Within r2SCAN+rVV10, an isolated slab with 8 metal-atom layers built from bulk ferroelectric Pca21 ZrO2 in the (011) orientation (polar axis c, with 1 HF taken up on each face per 38 Å² cell) (remark: not checked against measurements; it may have no barrier to the lower form; only metastable) is found to have a mean length of the bonds from OH to its 2 coordinating metal ions at the negative polar termination of 2.20 Å and an average Bader charge qB of OH bridging 2 cations on the negatively polarised face of -0.70 e. Within r2SCAN-D4//ωB97X-D3(BJ), H-atom loss on electron ionization of gaseous InH2(OH) (products: InH(OH)⁺ + H + 2 e⁻) (remark: not checked against measurements) is found to have a thermochemical threshold Eth(0 K) of 10.02 eV. The band of the O-H stretch of OH bonded to Hf (the 2nd highest in wavenumber of 3 such; one mode per cell) at the reacting site before the step Hf-O-H* + ZrCl4 → Hf-O-ZrCl3* + HCl (earlier: HfCl4 binds at O-H and loses Cl as HCl, then H2O replaces the grafted group's Cl with OH, releasing HCl (three times)) on α-cristobalite SiO2(101) with 4.9 single silanols per nm² (1.6 nm² cell) was studied in PBEsol (remark: not checked against measurements; rough, from few k-points), where its infrared band strength per cell, summed over the two in-plane axes equals 140 km/mol. gaseous ReO2F (name: fluorodioxorhenium) was studied in B2GP-PLYP-D3(BJ)//ωB97X-D3(BJ) (remark: not checked against measurements; spin-contaminated), where its ionisation energy (vertical) equals 10.90 eV. dual cation-doped m-ZrO2 (P21/c) with Al on 12.5% and Ti on 6.25% of cation sites and charge-compensating vacancies on 3.12% of O sites (stress-free, one quasi-random Zr26Al4Ti2O62 cell) was studied in r2SCAN+rVV10 (remark: not checked against measurements), where its isotropic aggregate bulk modulus, (KV + KR)/2 equals 181 GPa and its VRH shear modulus equals 74 GPa. Sodium interstitial at an intrinsic-type stacking fault with (111) fault plane in AlP (F-43m, No. 216) (charge +1) was studied in PBEsol on rescaled r2SCAN geometries (VASP) (remark: not checked against measurements; uncertain by about 0.005 eV from the potential step across the fault), where its minimum segregation energy over sites in the planar fault, for the side of the polar fault on which the defect has the lower energy, negative if bound to the fault equals -0.573 eV. Within r2SCAN+rVV10, the band of the rock of NH2 bonded to Si (one mode per cell) at the reacting site after the step N-MoCl4* + NH3 → N-MoCl3(NH2)* + HCl (earlier: MoCl5 binds at N-H and loses Cl as HCl; one surface proton had also moved) on (0001)-oriented β-Si3N4 with 6.0 NH2 and 6.0 NH surface species per nm² (1.5 nm² cell) (remark: not checked against measurements; the product may have lower forms; less sure, as it couples to atoms that were held) is found to have an IR intensity per cell from the dynamic dipole normal to the surface of 0.3 km/mol. Ag diffusion via vacancies in NiAl (Pm-3m, No. 221) (on Al's site, paired with a vacancy of Al, rich limits set by the pure elements or spontaneous vacancies, ignoring other compounds) was studied in optB86b-vdW on r2SCAN geometries (remark: the same calculation in r2SCAN missed its lab check; diffusion in real samples may be far faster), where its Ea for diffusion, equilibrium cv, Ni-rich equals 2.73 eV and its Ea for diffusion, equilibrium cv, Al-rich equals 3.79 eV. Within PW6B95-D3(BJ)//ωB97X-D3(BJ), the gas-phase ligand exchange Ni(CH2CHCH2)2 + SiH2Cl2 → Ni(CH2CHCH2)Cl + SiH2ClCH2CHCH2 (remark: not checked against measurements) is found to have an enthalpy of activation at 298 K (singlet pathway, from separated reactants) of 69.9 kJ mol⁻¹. Within ωB97M-V//ωB97X-D3(BJ), the gas-phase ligand exchange via proton transfer Rh(CH2CHCH2)3 + (CH3)2NNH2 → Rh(CH3N(CH3)NH)(CH2CHCH2)2 + CH3CHCH2 (remark: this method missed its lab check on transition metals' reaction enthalpies) is found to have a ΔH_rxn at 298 K of 19.1 kJ mol⁻¹, a reaction Gibbs free energy (T = 100 °C, p = 1 bar) of 20.2 kJ mol⁻¹, a reaction Gibbs free energy (T = 200 °C, p = 1 bar) of 20.7 kJ mol⁻¹, a reaction Gibbs free energy (T = 300 °C, p = 1 bar) of 21.3 kJ mol⁻¹ and a reaction Gibbs free energy (T = 400 °C, p = 1 bar) of 21.9 kJ mol⁻¹. The H interstitial complexed with the H interstitial (H_i–H_i) in monoclinic HfO2 (P21/c, No. 14) (net spin 1 μB at charge -1 and 0 μB at charge -2, in a metastable form at charge -2) was studied in r²SCAN (remark: one charge is never the lowest (negative U); the pair isn't bound at some charges; one vibration describes it poorly; the carrier changes its orbital on the way; the host also self-traps holes; such barriers missed their lab check, and real ones can be far lower), where its classical hole-capture energy barrier from the crossing of the configuration-coordinate curves, initial charge -2 equals 0.35 eV and its activation barrier for capture of a hole at charge -2, Marcus model equals 0.12 eV. Hf dopant on the Al sublattice at the (10-10)-plane 180° domain wall in wurtzite AlN (the zigzag inversion boundary IDB*, at +2% biaxial strain across the polar axis, charge +1, one defect per 93 Å² of wall, wall moving held flat) was studied in LDA on r2SCAN+rVV10 geometries (remark: not checked against measurements), where its domain-wall propagation barrier in the absence of the defect, at equal wall area equals 2.367 eV. Os on Ga's site in InGaZnO4 (P2/m) (with its cations ordered, net spin 2 μB at charge +3 and 1 μB at charge +2) was studied in HSE06, where its total mass-weighted distortion ΔQ (+3/+2) equals 2.49 amu^½ Å and its max. atomic displacement, +3/+2 equals 0.21 Å. The reaction Ge-H* + BuSH → Ge-SBu* + H2 (BuSH = butanethiol) on Si0.5Ge0.5(100)-(2×1):H (1 H per dimer atom) (1.22 nm² cell) was studied in HSE06-D3(BJ)//r2SCAN+rVV10 (remark: r2SCAN+rVV10 missed its lab check on barriers; one random arrangement of the alloy), where its energy barrier with respect to the adsorbed state equals 1.69 eV and its saddle-point energy relative to the isolated reactants equals 1.19 eV. Co/Si-terminated CoSi(100) with one Co atom 0.1 Å below the surface replaced by Ru was studied in BEEF-vdW on rescaled rev-vdW-DF2 geometries (remark: the same calculation in rev-vdW-DF2 missed its lab check on pure metals), where its E_segr from a like site at 4.3 Å depth to this site (negative if exothermic) equals -0.37 eV. Al(N(CH3)2)2* + TiBr4* → Al(N(CH3)2)2Br* + TiBr3* on the Al-terminated Al3Ti(110) surface was studied in optB88-vdW//rev-vdW-DF2 (remark: this method puts whole depositions too far uphill; the program warned about an electronic state), where its reaction energy with each species adsorbed separately equals -0.10 eV.